| Formula | System | Method | Remark | d_min(Si–Ni) [Å] | Largest bond length d(Si–Ni) [Å] | Bonded Si–Si distance [Å] | Bond distance r(Si–Si) to the adsorbate [Å] |
|---|---|---|---|---|---|---|---|
| clean (010)-oriented NiSi surface (Pnma convention, b shorter than a and c) | surface Si atom (bonded to 4 Ni and Si, and to Si of the adsorbate; 0.1 Å above the adsorbate-free surface's top heavy atom) beside intact adsorbed SiMeCl3, surface concentration Γ = 0.89 nm⁻² | r²SCAN+rVV10 | the thin slab distorts; the surface is metastable, as it has a lower form; at best metastable, as a reacted form is lower | 2.28 | 2.46 | 2.48 | 2.39 |